Computed values

Task: estimate the r2SCAN result for Sc5ZrP6 [C2/m].
Answer: mean atomic volume 19 Å³ per atom